Simulation summary

| Compound | Space group | System | Theory | Result |
|---|---|---|---|---|
| BaAl₂ | Fd-3m | - | DFT-r2SCAN | solar absorptivity of a planar surface 36 %; Q_LSP (−ε′/ε″) at 250 nm 1.06; spectral reflectance at 250 nm 60 %; light transmittance τ_v of a layer of thickness 10 nm under daylight illumination 24 %; difference in %R between polarizations (λ = 250 nm) 0 points |
| C15 Laves phase BaRh₂ | - | - | DFT-r2SCAN | solar absorptivity of a planar surface 40 %; Q_LSP (−ε′/ε″) at 633 nm 0.16; spectral reflectance at 633 nm 59 %; light transmittance τ_v of a layer of thickness 10 nm under daylight illumination 27 %; difference in %R between polarizations (λ = 633 nm) 0 points; imaginary part of the interband dielectric function averaged over 800–2500 nm 41.6 |
| CaPdZn | Pnma | - | DFT-r2SCAN | solar absorptivity of a planar surface 34 %; Q_LSP (−ε′/ε″) at 633 nm 0.54; spectral reflectance at 633 nm 65 %; light transmittance τ_v of a layer of thickness 10 nm under daylight illumination 31 % |
| BaNiSn₃ | I4mm | - | DFT-r2SCAN | solar absorptivity of a planar surface 41 %; Q_LSP (−ε′/ε″) at 633 nm 0.14; spectral reflectance at 633 nm 59 %; light transmittance τ_v of a layer of thickness 10 nm under daylight illumination 22 %; difference in %R between polarizations (λ = 633 nm) 1 points; imaginary part of the interband dielectric function averaged over 800–2500 nm 31.0 |
| Ca₂Pd | Pnma | - | DFT-r2SCAN | solar absorptivity of a planar surface 38 %; Q_LSP (−ε′/ε″) at 633 nm 1.08; spectral reflectance at 633 nm 67 %; light transmittance τ_v of a layer of thickness 10 nm under daylight illumination 48 % |
| aurostibite (gold diantimonide) | - | - | DFT-r2SCAN | solar absorptivity of a planar surface 36 %; Q_LSP (−ε′/ε″) at 633 nm 0.11; spectral reflectance at 633 nm 63 %; light transmittance τ_v of a layer of thickness 10 nm under daylight illumination 14 %; difference in %R between polarizations (λ = 633 nm) 0 points; imaginary part of the interband dielectric function averaged over 800–2500 nm 34.9 |
| NbRuB₃ | Cmcm | wavelength: 450, thickness: 10 | DFT-PBEsol | solar absorptivity of a planar surface 41 %; light transmittance τ_v of a layer of thickness 10 nm under daylight illumination 17 %; width of the photon-energy range with indefinite permittivity 0.00 eV; difference in %R between polarizations (λ = 450 nm) 9 points |
| Hg₃I | P-62m | - | r2SCAN+rVV10 | solar absorptivity of a planar surface 44 %; Q_LSP (−ε′/ε″) at 633 nm 0.32; spectral reflectance at 633 nm 58 %; light transmittance τ_v of a layer of thickness 10 nm under daylight illumination 43 %; difference in %R between polarizations (λ = 633 nm) 32 points; second-largest principal plasma energy ħω_p as a fraction of the largest 1 |
| SrIrB | P-6m2 | - | DFT-r2SCAN | solar absorptivity of a planar surface 48 %; Q_LSP (−ε′/ε″) at 633 nm 0.00; spectral reflectance at 633 nm 33 %; light transmittance τ_v of a layer of thickness 10 nm under daylight illumination 31 %; difference in %R between polarizations (λ = 633 nm) 7 points; second-largest principal plasma energy ħω_p as a fraction of the largest 1 |
| CaRh₂Ge₂ | I4/mmm | - | DFT-r2SCAN | solar absorptivity of a planar surface 47 %; Q_LSP (−ε′/ε″) at 633 nm 0.00; spectral reflectance at 633 nm 51 %; visible light transmittance of a 10 nm thick film 32 % |
| SrPd₂Cd₂ | I4/mmm | - | DFT-r2SCAN | solar absorptivity of a planar surface 33 %; Q_LSP (−ε′/ε″) at 633 nm 0.80; spectral reflectance at 633 nm 65 %; light transmittance τ_v of a layer of thickness 10 nm under daylight illumination 38 %; difference in %R between polarizations (λ = 633 nm) 4 points |
| PdCdSb | F-43m | - | DFT-r2SCAN | solar absorptivity of a planar surface 41 %; Q_LSP (−ε′/ε″) at 633 nm 0.00; spectral reflectance at 633 nm 41 %; light transmittance τ_v of a layer of thickness 10 nm under daylight illumination 32 %; difference in %R between polarizations (λ = 633 nm) 0 points; second-largest principal plasma energy ħω_p as a fraction of the largest 1 |
| NaPt₄In₄ | R-3m | - | DFT-r2SCAN | solar absorptivity of a planar surface 30 %; Q_LSP (−ε′/ε″) at 633 nm 1.00; spectral reflectance at 633 nm 71 %; light transmittance τ_v of a layer of thickness 10 nm under daylight illumination 38 % |
| InSb₂Te | R-3m | - | r2SCAN+rVV10 | solar absorptivity of a planar surface 10 %; Q_LSP (−ε′/ε″) at 532 nm 3.93; spectral reflectance at 532 nm 91 %; light transmittance τ_v of a layer of thickness 10 nm under daylight illumination 23 % |
| CaZnAl | Pnma | - | DFT-r2SCAN | solar absorptivity of a planar surface 39 %; Q_LSP (−ε′/ε″) at 250 nm 0.60; spectral reflectance at 250 nm 48 %; light transmittance τ_v of a layer of thickness 10 nm under daylight illumination 20 %; difference in %R between polarizations (λ = 250 nm) 14 points |
| SrPb3 | Pm-3m | - | DFT-r2SCAN | solar absorptivity of a planar surface 18 %; Q_LSP (−ε′/ε″) at 532 nm 1.75; spectral reflectance at 532 nm 81 %; light transmittance τ_v of a layer of thickness 10 nm under daylight illumination 23 %; difference in %R between polarizations (λ = 532 nm) 0 points |